1. HCOOH* decomposition into HCO* and OH* on the Rh(111) surface carrying 1.9 acac groups per nm², 1.57 nm² cell, acac: acetylacetonate: rev-vdW-DF2 (remark: this method missed its lab check on clean surfaces' barriers) Ea from the adsorbed reactant 0.38 eV, activation barrier for the back reaction starting from separately adsorbed products 0.45 eV
2. the reaction HfCpNCl2* → HfCpNCl* + Cl* on Hf/N-terminated HfN(100): RPBE//rev-vdW-DF2 Ea from the adsorbed reactant 0.08 eV
3. reaction Ir(CH2CHCHCH2)(Cp)* → Ir(cyclo[CCHCHCHCH])(CH2CHCHCH2)* + H* on Ir(211) precovered with 5.5 H per nm², 1.82 nm² cell: optB88-vdW//rev-vdW-DF2 (remark: the same calculation in rev-vdW-DF2 missed its lab check on clean surfaces' barriers) Ea from the adsorbed reactant 0.87 eV, TS energy vs. gas-phase reactant -2.42 eV, transition-state energy relative to that on the clean surface, both referenced to the gas phase 1.52 eV
4. the reaction Pt(CH3)3(Cp)* → Pt(cyclo[CCHCHCHCH])(CH3)3* + H* on Si-terminated PtSi(011) (axes b < a < c) precovered with 3.8 CH3 per nm², 1.58 nm² cell: r2SCAN+rVV10//rev-vdW-DF2 (remark: the same calculation in rev-vdW-DF2 missed its lab check on clean surfaces' barriers) Ea from the adsorbed reactant 1.26 eV, TS energy vs. gas-phase reactant -0.67 eV
5. reaction Sc(MeCp)3* → Sc(cyclo[C(CH2)CHCHCHCH])(MeCp)2* + H* on Al/Sc-terminated Al3Sc(111) precovered with 6.9 H per nm², 2.03 nm² cell: r2SCAN+rVV10//rev-vdW-DF2 (remark: the same calculation in rev-vdW-DF2 missed its lab check on clean surfaces' barriers; the surface itself rearranges; the barrier may be too high, as the path starts above the reactants' lowest state; the search may have missed a lower arrangement of the layer) Ea from the adsorbed reactant 1.36 eV
6. bond scission HCHO(a) → CH2(a) + O(a) on Mo(110) with an ethylbenzene adlayer of 1.7 molecules/nm², 1.75 nm² cell, PhEt: ethylbenzene: optB88-vdW//rev-vdW-DF2 (remark: the same calculation in rev-vdW-DF2 missed its lab check on clean surfaces' barriers; the search may have missed a lower arrangement of the layer) Ea from the adsorbed reactant 0.43 eV, activation barrier for the back reaction starting from separately adsorbed products 2.05 eV
7. the reaction Hacac* → acac* + H* on Al-terminated Ni2Al3(10-11), Hacac: acetylacetone (enol), acac: acetylacetonate: RPBE//rev-vdW-DF2 Ea from the adsorbed reactant 1.17 eV, TS energy vs. gas-phase reactant -0.31 eV
8. surface reaction Al(C2H5)I* → Al(C2H5)* + I* over η2-CuAl(001) (Al/Cu termination, b < c < a setting): r2SCAN+rVV10//rev-vdW-DF2 (remark: the same calculation in rev-vdW-DF2 missed its lab check; the saddle has no imaginary mode on a rigid slab) Ea from the adsorbed reactant 0.25 eV
9. the reaction Si2H6* → SiH3SiH2* + H* on Si-terminated tetragonal WSi2(112) precovered with 14.5 Si per nm², 1.24 nm² cell: r2SCAN+rVV10//rev-vdW-DF2 (remark: the same calculation in rev-vdW-DF2 missed its lab check on clean surfaces' barriers; the surface itself rearranges; the layer rearranges into a lower form than its reference; an adsorbed state may be short-lived; the search may have missed a lower arrangement of the layer) Ea from the adsorbed reactant 0.38 eV
10. SiCl3I(ads) → SiCl2I(ads) + Cl(ads) on C54-TiSi2(131) (Si/Ti termination, a < b < c): optB88-vdW//rev-vdW-DF2 (remark: the same calculation in rev-vdW-DF2 missed its lab check; an adsorbate has partly split; it probably has a faster way to split; further bonds break past the saddle) Ea from the adsorbed reactant 0.17 eV
11. the reaction AlH(CH3)2* → AlH(CH3)* + CH3* on Al/Ni-terminated NiAl(110) precovered with 2.4 dmap per nm², 1.64 nm² cell, dmap: 1-dimethylamino-2-propoxide: optB88-vdW//rev-vdW-DF2 (remark: the same calculation in rev-vdW-DF2 missed its lab check on clean surfaces' barriers; the layer rearranges into a higher form than its reference, and a lower one may exist; an adsorbed state may be short-lived; the layer has a lower arrangement that the search missed) Ea from the adsorbed reactant 0.81 eV
12. CNH(ads) → CN(ads) + H(ads) on Al-terminated D023-ZrAl3(110): optB88-vdW//rev-vdW-DF2 (remark: the same calculation in rev-vdW-DF2 missed its lab check) Ea from the adsorbed reactant 0.92 eV
13. the reaction Pt(CH3)2(CO)2* → Pt(CH3)(CO)2* + CH3* on Pt(111): r2SCAN+rVV10//rev-vdW-DF2 (remark: the same calculation in rev-vdW-DF2 missed its lab check) Ea from the adsorbed reactant 0.62 eV, TS energy vs. gas-phase reactant -2.61 eV
14. CH2C(ads) → CHC(ads) + H(ads) on tetragonal MoSi2(110) (Mo/Si termination): r2SCAN+rVV10//rev-vdW-DF2 (remark: the same calculation in rev-vdW-DF2 missed its lab check; a much lower path may exist) Ea from the adsorbed reactant 1.71 eV
15. dissociation of adsorbed SiFI2 into adsorbed SiFI and I on the Si/Ti-terminated Ti5Si3(0001) surface: optB88-vdW//rev-vdW-DF2 (remark: the same calculation in rev-vdW-DF2 missed its lab check; the program warned about an electronic state; the barrier may be far too high, as the path may not begin at the reactant's lowest pose) Ea from the adsorbed reactant 0.68 eV
16. O loss from MoO2Br2* to give MoOBr2* and O* on the Si-terminated (110) facet of Mo3Si already carrying 14.8 H adatoms per nm², 1.35 nm² cell: rev-vdW-DF2 (remark: this method missed its lab check on clean surfaces' barriers; the layer rearranges into a higher form than its reference, and a lower one may exist; the barrier may be too high, as the path starts above the reactants' lowest state) Ea from the adsorbed reactant 1.32 eV
17. Cl loss from SiCl3* to give SiCl2* and Cl* on the Si-terminated (111) facet of NiSi2 already carrying 7.8 O adatoms per nm², 1.15 nm² cell: RPBE//rev-vdW-DF2 (remark: the surface itself rearranges; the layer rearranges into a lower form than its reference; the layer has a lower arrangement that the search missed; counts from the reactant's rearranged layer; the search may have missed a lower arrangement of the layer; may include a further rebuilding of the surface) Ea from the adsorbed reactant 0.24 eV
18. reaction Si3H8* → SiH3SiH2* + SiH3* on Si-terminated CoSi2(111) precovered with 3.4 (EtCp) per nm², 1.49 nm² cell: RPBE//rev-vdW-DF2 (remark: the layer has a lower arrangement that the search missed; only an estimate, as no saddle converged; the reactant is unbound in this method, so this means little) Ea from the adsorbed reactant 3.34 eV
19. elementary step CH3CHC* → CH2CHC* + H* on the Al/Cu-terminated θ-CuAl2(101) surface: optB88-vdW//rev-vdW-DF2 (remark: the same calculation in rev-vdW-DF2 missed its lab check) Ea from the adsorbed reactant 1.38 eV
20. surface decomposition of MoI2* to MoI* + I* on the Si termination of Mo5Si3(110): RPBE//rev-vdW-DF2 (remark: the barrier may be too low, as DFT didn't follow the whole path) Ea from the adsorbed reactant 1.24 eV
21. reaction CNH2* → NH2* + C* on Sc/Si-terminated ScSi(010) (axes c < a < b): r2SCAN+rVV10//rev-vdW-DF2 (remark: the same calculation in rev-vdW-DF2 missed its lab check) Ea from the adsorbed reactant 0.87 eV
22. transfer of one hydrogen atom from adsorbed Mo(NH2)(CO)4 to the Mo/N-terminated β-Mo2N(001) surface to leave adsorbed Mo(NH)(CO)4: optB88-vdW//rev-vdW-DF2 (remark: the same calculation in rev-vdW-DF2 missed its lab check; a ligand is bound by another atom than usual; the barrier may be far too high, as the path may not begin at the reactant's lowest pose) Ea from the adsorbed reactant 1.62 eV
23. dissociation of adsorbed Co(CO)3(NO) into adsorbed Co(CO)2(NO) and CO on mixed Co/Si-terminated CoSi(100) precovered with 20.5 cobalt atoms per nm², 1.17 nm² cell: RPBE//rev-vdW-DF2 (remark: an adsorbed state may be short-lived; it may split as it lands) Ea from the adsorbed reactant 0.03 eV
24. surface reaction CpAl(CH3CH(CH2)CH3)2(ads) → CpAl(CH3CH(CH2)CH3)(ads) + CH3CH(CH2)CH3(ads) on Al/Ru-terminated RuAl(110): rev-vdW-DF2 (remark: this method missed its lab check; an adsorbate's ring lies on the surface, and has nearly left its metal; the barrier may be too low, as DFT didn't follow the whole path) Ea from the adsorbed reactant 0.62 eV
25. I loss from adsorbed SiH2I2 to give SiH2I* and I* on the Ni/Si termination of NiSi(111) after preadsorption of 2.6 PF3/nm², 1.16 nm² cell: optB88-vdW//rev-vdW-DF2 (remark: the same calculation in rev-vdW-DF2 missed its lab check on clean surfaces' barriers; it may split as it lands; the layer rearranges into a higher form than its reference, and a lower one may exist) Ea from the adsorbed reactant 0.52 eV
26. the reaction AlH(CH3)2* → Al(CH3)2* + H* on Al-terminated Al3Ta(110) precovered with 7.2 Br per nm², 1.4 nm² cell: RPBE//rev-vdW-DF2 (remark: the surface itself rearranges; the layer rearranges into a lower form than its reference; the layer has a lower arrangement that the search missed; the barrier may be too high, as the path starts above the reactants' lowest state; the saddle has no imaginary mode on a rigid slab; counts from the reactant's rearranged layer; the top may be too high, as its layer is in a higher form than the reactant's; may include a further rebuilding of the surface) Ea from the adsorbed reactant 1.53 eV
27. Hf(CH3)2* dissociation to Hf(CH2)(CH3)* + H* over Si-terminated HfSi(210) (lattice constants b < c < a): optB88-vdW//rev-vdW-DF2 (remark: the same calculation in rev-vdW-DF2 missed its lab check) Ea from the adsorbed reactant 1.07 eV
28. C2H2* → 2 CH* on mixed Al/Co-terminated CoAl(110) with 4.4 AlCl/nm² preadsorbed, 0.91 nm² cell: r2SCAN+rVV10//rev-vdW-DF2 (remark: the same calculation in rev-vdW-DF2 missed its lab check on clean surfaces' barriers; the barrier may be too high, as the path starts above the reactants' lowest state; the slab's lower magnetic state isn't used) Ea from the adsorbed reactant 1.83 eV, activation barrier for the back reaction starting from separately adsorbed products 1.37 eV, transition-state energy relative to that on the clean surface, both referenced to the gas phase 0.06 eV
29. the reaction ZrF4* → ZrF3* + F* on Si-terminated ZrSi2(021) (axes c < a < b): optB88-vdW//rev-vdW-DF2 (remark: the same calculation in rev-vdW-DF2 missed its lab check; an earlier saddle may be higher; only an estimate, as no saddle converged) Ea from the adsorbed reactant 0.49 eV, TS energy vs. gas-phase reactant -0.76 eV